We ran rev-vdW-DF2 on chemisorbed P on the Si-terminated (112) facet of tetragonal WSi₂ (1.2 P atoms/nm², most stable site) and found that its smallest of the three phosphorus vibration frequencies in the rigid-lattice approximation is 187 cm-1, its P vib. freq. (fixed host, 2nd highest of 3 modes) is 304 cm-1 and its vibrational wavenumber of P in the frozen host (highest of its three modes) is 346 cm-1.